compound, space group, case, theory, remark, result
nickel monoaluminide, Pm-3m, "stretched along [100], otherwise unconstrained", r²SCAN, past the first instability in r2SCAN, min. Ni-Ni distance at max. stress (neighbors defined at zero strain) 2.53 Å; max. Ni-Ni interatomic distance at max. stress (zero-strain neighbor list) 4.58 Å; min. Al-Al distance at max. stress (neighbors defined at zero strain) 2.53 Å; max. Al-Al interatomic distance at max. stress (zero-strain neighbor list) 4.58 Å; shortest interatomic distance d(Ni–Al) at the highest stress for pairs that were neighbours before straining 2.9 Å; max. Ni-Al interatomic distance at max. stress (zero-strain neighbor list) 2.90 Å
nickel, Fm-3m, "shear plane (001), shear direction [100], remaining stresses zero", GGA-PBEsol, -, min. Ni-Ni distance at max. stress (neighbors defined at zero strain) 2.37 Å; max. Ni-Ni interatomic distance at max. stress (zero-strain neighbor list) 2.67 Å